First-principles data

Compound  Space group  Theory  Compression modulus [GPa]
Ru₃Al₂B₂  Cmmm  DFT-PBEsol  250